First-principles data

trigonal AsCd2Cl (P3m1) by PBE => energy of formation -0.4 eV/atom
ScAlO3 (R-3) by PBE => lattice constant a 5.076 Å, lattice constant c 13.86 Å, density 3.864 g/cm³, mean distance to the nearest neighbour 1.936 Å, shortest distance between two atoms 1.909 Å; vs measured: ScAlO3 (perovskite, Pnma): density 4.28 g/cm³
monoclinic ordered Co2Hf0.5Zr0.5Si2 (010) (C2/m), 3.7 Å film by RPBE (remark: doubtful: it includes the strain energy of another functional's geometry) => surface energy 2.3 J/m2
Ca3BN3 (P4/mmm) by PBE0 => theoretical widest gap near the Fermi level 2.005 eV, theoretical gap between filled and empty levels 2.005 eV
tetragonal CoFe6Ni2Pd (P4mm) by r2SCAN => lattice constant a 2.731 Å, lattice constant c 16.01 Å
CdSnTe3 (R3m), (11-20) surface, 4.4 Å film by PBE => mean distance to the nearest neighbour 2.863 Å, distance between the film's outermost nuclei 2.692 Å, shortest distance between two atoms 2.792 Å
monoclinic Al2Ga2GeO8 (C2/m) by PBEsol => bulk modulus 169 GPa
WZ AlAs (10-10), 10.3 Å film by RPBE (remark: doubtful: the k-points may have missed a band edge, or a crossing of bands) => electron affinity 3.7 eV; vs measured: AlAs (zincblende, F-43m): electron affinity 3.5 eV (298 K)
BiSbSeTe2 (P2/m), sheet, 1 layer by HSE06 => ionization energy 5.4 eV
orthorhombic As2OSi2 (010) (Cmc21), 12.6 Å film by HSE06@PBE => ionization energy 5.3 eV
trigonal ordered Hf0.5Ti0.5Se2 (P-3m1) by PBE+D3(BJ) (remark: doubtful: the average over energy may be far from the value at the Fermi level itself, and can even change the other way) => density of states within about 0.4 eV of the Fermi level 0.238 states/eV per atom
HfZr3S2Se6 (Pm) by PBE+D3(BJ) => lattice constant a 6.411 Å, lattice constant b 3.707 Å, lattice constant c 11.98 Å